rhombohedral Ag6TeO8 (#148), neutral O-site vacancy (V_{O}) (next to 1 O), supercell of 30 atoms
functional: mBEEF
DOS near E_F (about ±0.4 eV): 0.443 states/eV per atom

tetragonal Sr2Ti2AsSbOF2 (#107), S substitutional on O (S_{O}), 1/4 substitution
functional: r²SCAN
DOS near E_F (about ±0.4 eV): 0.369 states/eV per atom

6R-tantalum disulfide, Ge substitutional on S (Ge_{S}) (site 3 of 4), 1/16 substitution
functional: rVV10
substitution energy: 3.24 eV

tetragonal SrScSn (#129), (100) face, 7.2-Å-thick slab
functional: r²SCAN
DOS near E_F (about ±0.2 eV): 1.370 states/eV per atom

orthorhombic FeCo4Pt5 (#47)
functional: PET-OMat-S (machine-learned potential)
volume: 13.6 Å3/atom

monoclinic Cu2InAlO4 (#12), neutral Al-site vacancy (V_{Al}), 32-atom supercell, referenced to the pure elements
functional: PET-OMat-S (machine-learned potential)
defect formation energy: 8.55 eV

trigonal AsP (#156)
functional: r2SCAN+D3(BJ)
DOS near E_F (about ±0.4 eV): 0.119 states/eV per atom

orthorhombic Y3Rh (#62)
functional: mTASK
DOS near E_F (about ±0.4 eV): 0.885 states/eV per atom

MgHfAl2 (P4/mmm)
functional: LDA
DOS near E_F (about ±0.4 eV): 0.346 states/eV per atom

monoclinic TlCl2Br (#8), 2D sheet, 1-layer-thick film
functional: rVV10
remark: doubtful
VBM depth below vacuum: 7.49 eV

rhombohedral SnGe5Si8 (#160), neutral Ge-site vacancy (V_{Ge}) (site 3 of 5), supercell of 42 atoms
functional: HSE06
remark: doubtful: a label or description may not fit the structure that was computed
DOS near E_F (about ±0.4 eV): 0.125 states/eV per atom

tetragonal Ag2InAlTe4 (#82), Pb substitutional on In (Pb_{In}), 1/5 substitution
functional: r²SCAN
cell parameter a: 6.455 Å
c: 12.57 Å
mean distance between the dopant and its 4 nearest neighbours: 3.011 Å
relative change in mean atomic volume: 1.104 %

monoclinic lithium hydrogen selenide (#9), As substitutional on Se (As_{Se}), 1/24 substitution
functional: r2SCAN+rVV10
cell spin magnetic moment: 1 μB

trigonal ZrNbMn4 (#164)
functional: MACE-MPA-0 (machine-learned potential)
enthalpy of formation: -0.22 eV/atom

Ba2CuZn3Sn4 (C222), Ge substituting for Sn (site 1 of 3), 1 in 12
functional: PBEsol
DOS near E_F (about ±0.4 eV): 0.326 states/eV per atom

hexagonal potassium bismuthide (#194), Te substitutional on Bi (Te_{Bi}), 1/6 substitution
functional: r²SCAN
remark: doubtful
cell spin magnetic moment: 0.499 μB
highest spin moment of any atom: 0.015 μB

tetragonal Sc2TaNbO8 (#82)
functional: AK13
hole conductivity effective mass (directional harmonic mean): 2.072 mₑ

Na5GaGe2 (P21/m), neutral Ge vacancy (7-fold site), 32-atom cell, from the pure elements
functional: LDA
remark: doubtful: it includes the strain energy of another functional's geometry
defect formation energy: 1.30 eV

Ba4Ta2O9 (P63/m)
functional: HSE06
enthalpy of formation: -3.06 eV/atom

SC16 GaAs (Pa-3), Sc substituting for Ga, 1 in 16
functional: PBEsol
substitution energy: -1.07 eV

MoN (P3m1), Re substituting for Mo, 1 in 18
functional: rVV10
DOS near E_F (about ±0.4 eV): 0.556 states/eV per atom

WTiO4 (P21)
functional: r²SCAN
volume: 9.9 Å3/atom

orthorhombic Sr2Au4ZnSi3 (#21), Ge substitutional on Si (Ge_{Si}) (5-fold site), 1/9 substitution
functional: SevenNet-l3i5 (machine-learned potential)
substitution energy: -0.02 eV

monoclinic Sr2Au3Ag (#8)
functional: MACE-MPA-0 (machine-learned potential)
compression modulus: 43 GPa